RPBE gives a niobium–hydrogen defect pair (Nb<sub>Mo</sub>–H<sub>i</sub>) in 2H-MoS<sub>2</sub> in P6<sub>3</sub>/mmc (2H polytype, lattice fixed to experiment, defect charge 0, point group Cs) (remark: the structure may be metastable in r2SCAN) a d(H–S) at the defect of 1.367 Å.